At the r2SCAN meta-GGA level, CuNi3Y4 (Pmm2, No. 25) shows an ε2^inter(0.5 eV) of 48, an ε2^inter(0.75 eV) of 44, an ε2^inter(1 eV) of 34, an ε2^inter(1.25 eV) of 32, an ε2^inter(1.5 eV) of 24 and an ε2^inter(2 eV) of 17. At the r2SCAN meta-GGA level, ordered MgGa1.5Al1.5 (Pmmm, No. 47) shows an elastic shear modulus of 25.3 GPa, a Young's modulus of 67.1 GPa, a transverse contraction ratio of 0.33, a calculated density of 4.05 g/cm3, a hydrostatic bulk modulus of 63.6 GPa and an elastic anisotropy index Aᵁ of 0.21. According to r2SCAN+U+rVV10, CoMg2Cl6 (P-31m, No. 162) has an average QTAIM atomic volume of Mg of 5.4 Å³, an average QTAIM atomic volume of Co of 10.5 Å³ and an average QTAIM atomic volume of Cl of 28.9 Å³. According to r2SCAN+U, FeRaAtO6 (P312, No. 149) has a me* (DOS) of 0.70 m₀, an effective density of states in the conduction band at 300 K of 1.5e+19 cm⁻³, a gap to the next-higher conduction band in the same spin channel of 0.68 eV, an effective mass of holes of 8.5 m₀, a density of states effective mass of holes of 10 m₀ and a 300 K effective density of valence-band states NV of 8.4e+20 cm⁻³. According to HSE06 hybrid DFT, C16H28N2O5S (P1) has a computed smallest direct gap of 6.21 eV and a bandgap calculated with spin–orbit coupling (SOC) of 6.21 eV. At the GW (G₀W₀@HSE06) level, ordered Sn0.5Ge0.5Te (Pm, No. 6) shows a computed band-gap energy of 0.33 eV. At the r2SCAN meta-GGA level, Ni3Ba2Si5 (Ibam, No. 72) shows a λ_dip (reflectance) of 440 nm and a reflectance at the dip of 39 %. At the r2SCAN meta-GGA level, AuIrSe2 (R-3m) shows an elastic shear modulus of 30.9 GPa, a Young's modulus of 84.5 GPa, a transverse contraction ratio of 0.37, a calculated density of 10.2 g/cm3, a hydrostatic bulk modulus of 99.6 GPa and an elastic anisotropy index Aᵁ of 2.9. At the r2SCAN meta-GGA level, Ru2Y2Si2C (C2/m, No. 12) shows a lightness (L*) of 73, an a* (CIELAB colour) of -2, a CIELAB b* of 2 and a C*ab of 3. At the r2SCAN meta-GGA level, CuY2O4 (I4/mmm, No. 139) shows a computed band-gap energy of 0.34 eV. At the r2SCAN meta-GGA level, ZnPd12Ti3 (P4/mmm, No. 123) shows a partial DOS of Ti 3d states at EF per eV and Ti atom of 0.43, a partial DOS of Pd 4d states at EF per eV and Pd atom of 0.37 and a partial DOS of Zn 3d states at EF per eV and Zn atom of 0.015. At the r2SCAN meta-GGA level, Ti5Si3O (P63/mcm, No. 193) shows a mean ε2 over 800–2500 nm (interband only, no Drude term) of 34.